Simulation summary

| Formula | Space group | Theory | Computed band gap [eV] |
|---|---|---|---|
| Cu<sub>5</sub>As | #189 | DFT-r2SCAN | 0.00 |